DFT results

CdBr2 in R-3m, sheet, 4 layers by r2SCAN+rVV10 → VBM depth below vacuum 7.56 eV
tetragonal Pt₅V₄Nb in #123, Fe(Pt) (site 3 of 3), with 20% iron by r2SCAN meta-GGA → DOS within ~0.4 eV of EF 0.856 states/eV per atom
monoclinic CuTi₅Sb₂ in #15, neutral V(Ti) (15-fold site), calculated in a cell of 32 atoms by SOGGA → DOS within ~0.4 eV of EF 1.193 states/eV per atom
TaCo2Al5 in I4/mmm, (100) surface, 3.9 Å film by HSE03 → magnetic moment 0.39 μ_B/atom
Zr3TaSe8 in R-3m by r2SCAN+D3(BJ) → computed E_gap 0.00 eV
monoclinic Al₇Ag₂Y₃ in #12, Pb(Al) (6-fold site), 1 out of 21 by GAM (remark: doubtful: it includes the strain energy of another functional's geometry) → ΔE_sub 1.91 eV
trigonal ZrSrTeO₆ in #149, Ti(Zr), 1 out of 6 by HSE06 hybrid DFT → computed widest band gap in the vicinity of the Fermi level 4.416 eV, computed E_gap (HOMO-LUMO) 4.416 eV
tetragonal Rh₄MnLa₂Ge₃ in #115, neutral Cᵢ, calculated in a cell of 30 atoms by GGA-PBEsol (remark: not the ground state) → DOS within ~0.4 eV of EF 0.631 states/eV per atom, spin polarization around the Fermi energy -4.24 %, total magnetic moment per cell 7.914 Bohr magnetons, largest on-site spin moment 3.178 Bohr magnetons
monoclinic ThNa₂K₂O₄ (001) in #12, 14.2 Å thick film by MACE-MPA-0 (machine-learned potential) → surface energy per unit area 0.21 J m-2
hexagonal AlV₄MgC₂ in #187 by HSE06 hybrid DFT → DOS within ~0.4 eV of EF 0.462 states/eV per atom
RhAsS in P213 by HSE06 hybrid DFT → unit-cell parameter a 5.765 Å, density 7.278 g/cm^3, nearest-neighbor distance averaged over all atoms 2.316 Å, Rh–neighbour distance averaged over the 6 closest atoms 2.412 Å [observed: RhAsS (pyrite-type derivative): density 7.22 g/cm³ (298 K, X-ray density)]
tetragonal ZnIr₄Ca₂Si₃ in #115 by GGA-PBEsol → DOS within ~0.4 eV of EF 0.352 states/eV per atom